Computed values

Task: estimate the N12 result for MgZnSi2SbP3 (space group No. 1).
Answer: directionally averaged hole effective mass (harmonic mean) 0.290 m_0 and alloy formation enthalpy from the I-4 parent compounds MgZnSi2P4 and MgZnSi2Sb4 38.26 meV per atom